* ordered Cd$_{0.5}$Zn$_{0.5}$S$_{0.5}$Se$_{0.5}$ (Pmn2$_{1}$), (100) facet, 6.1 Å film: DFT (PBEsol) surface energy 0.40 J/m²